Simulation summary

Zn2PbSnSeTe3 (space group No. 6)
functional: HSE06 hybrid DFT
⟨d_NN⟩ (Zn site, 4-fold coordination): 2.629 Å

Ag2ZnGeSeTe3 (space group Cm)
functional: r2SCAN meta-GGA
⟨d_NN⟩ (Zn site, 4-fold coordination): 2.642 Å